Simulation summary

Formula  Symmetry  Case  measured  Method  Remark  Result
LaP3Si(120) surface  No. 33  -  -  r²SCAN  -  E_surf 0.67 J/m^2
ordered BaHf0.5Zr0.5O3  No. 225  -  -  r2SCAN, Reuss's bound at 300 K  -  r2SCAN-calculated K_Reuss at room temperature 162.3 GPa
Os3RuTi4  No. 229  spin-orbit: if heavy  -  Ziman's formula (on r2SCAN's electron-phonon coupling, with PBEsol's spin-orbit correction)  -  phonon-limited TCR at room temperature (r2SCAN, including any SOC correction) 0.402 % per K
NbRuSn  No. 216  -  -  r²SCAN  -  formation energy from the elements -0.19 eV atom⁻¹
In6Ga2SeS7  Pm  -  -  r2SCAN+rVV10  -  atomic volume 23.4 Å³ per atom
Ga2AlP3  I-4m2  -  -  G0W0@r2SCAN  -  theoretical difference between the direct and fundamental G0W0 band gaps without excitonic effects 0.25 eV
B2NiW(111) surface  No. 51  no spin  -  r²SCAN  -  E_vac − E_F 4.97 eV
C2NNbZr2  No. 71  -  -  GGA-PBEsol  -  total magnetic moment per atom 0.00 μB/atom
Ni3Si2  No. 164  -  Ni3Si2 (Cmc21): formation enthalpy = -55.5 kcal/mol (298 K)  r²SCAN  -  formation energy from the elements -0.38 eV atom⁻¹
Li2AgPO4  Pmn21  -  -  r2SCAN, without spin-orbit coupling, over all directions  -  effective mass of electrons 0.51 mₑ
Cu4LaO12TaTi2  No. 2  -  -  r2SCAN+U  -  total magnetic moment per atom 0.00 μB/atom
kesterite Cu2GeTe4Zn  -  -  -  r²SCAN  -  shear elastic modulus 27 GPa; elastic modulus 69 GPa
LuO6Ra2Ta  No. 225  gap: own, wavelength: 266, thickness: 500  -  an independent-particle absorption spectrum (r2SCAN, shifted to PBE0's gap)  -  theoretical offset of the absorption edge above E_g 0.00 eV; real part of the complex refractive index at 266 nm 2.18; double refraction for 266 nm light 0.000
3R-CuLaO2  -  -  -  HSEsol  -  total magnetic moment per atom 0.00 μB/atom
AlO4SiTl  No. 173  -  -  r²SCAN  -  total magnetic moment per atom 0.00 μB/atom
InPS2Zn2  No. 156  -  -  r2SCAN+rVV10  -  ρ_calc 4.37 g/cm3; energy above the lowest-energy combination of other phases 63 meV per atom; cohesion energy 3.32 eV atom⁻¹
IrOsRe6  No. 187  wavelength: 633, thickness: 10  -  r²SCAN  -  smallest eigenvalue of the plasma frequency tensor 5.19 eV; intermediate-to-maximum principal plasma frequency ratio 0.66; spectral reflectance at 633 nm 51 %; Q_LSP (−ε′/ε″) at 633 nm 0.00; perceptual lightness L* 76; a* (+ red, − green) 1
Cl3O3Ta2  No. 38  -  -  HSE  -  formation energy from the elements -2.23 eV atom⁻¹
BeIr7Pt9Si7  No. 160  -  -  r²SCAN  -  formation energy from the elements -0.69 eV atom⁻¹
Ag2AuGe2Si3P6  Cm  -  -  r²SCAN  -  lattice thermal conductivity along the most conductive direction at room temperature (BTE, r2SCAN) 0.81 W/m·K
stishovite (silicon(IV) oxide)  No. 136  carriers: electrons  -  PBEsol, with HSE06's band energies  -  acoustic-phonon resistivity share ρ_ac/ρ for electrons (nearest 5%) 25 %; conduction-band density-of-states mass from the HSE06 band structure 0.44 mₑ
ordered Mg0.75Cd0.25S  No. 215  -  -  HSE  -  theoretical direct gap E_g^dir 3.77 eV; theoretical band gap with SOC 3.74 eV
K12MoO6  No. 148  -  -  r2SCAN, from the optical spectrum  -  plasma frequency ω_p of the free electrons 1.96 eV
GeOsSe  Pmn21  -  -  r2SCAN+rVV10  -  ρ_calc 10.92 g/cm3; energy above the lowest-energy combination of other phases 1 meV per atom; cohesion energy 5.30 eV atom⁻¹
B2BeC4  No. 8  -  -  G0W0@r2SCAN, with spin-orbit coupling where it matters, at 300 K  -  G0W0 electron density-of-states effective mass 0.41 mₑ
CsCdGaF6  Pnma  -  -  HSE  -  formation energy from the elements -2.73 eV atom⁻¹
CaLaAgSeS2  Imm2  -  -  r²SCAN  -  ρ_calc 4.76 g/cm3; energy above the lowest-energy combination of other phases 76 meV per atom; cohesion energy 4.69 eV atom⁻¹
H3I5Rb6Si  No. 156  -  -  HSE  -  theoretical energy gap 3.98 eV
LaSbO4  P21/c  -  -  HSE  -  theoretical direct gap E_g^dir 4.22 eV; ρ_calc 6.57 g/cm3; energy above the lowest-energy combination of other phases 14 meV per atom
3R-copper indium oxide  -  temperature: 300  -  HSE  -  lattice thermal conductivity along the most conductive direction at room temperature from the Boltzmann transport equation with HSE06 41.92 W/m·K; isotopically pure mean κ_L at room temperature (HSE06, BTE) 32.55 W/m·K; relative contribution of four-phonon processes to the scattering of heat-carrying modes at room temperature, from the Boltzmann transport equation with HSE06 8.0 %; phonon mean free path at which the normalized cumulative κ_L reaches 0.5 (BTE with HSE06, T = 300 K) 183.8 nm; κ_L along a at room temperature (HSE06, BTE) 26.83 W/m·K; lattice thermal conductivity along the b axis at room temperature from the Boltzmann transport equation with HSE06 26.83 W/m·K
cesium orthophosphate  No. 62  -  -  r²SCAN  -  theoretical energy gap 4.43 eV
SmTaO4  Cmc21  -  -  r²SCAN  4f moments left out  total magnetic moment per atom 0.00 μB/atom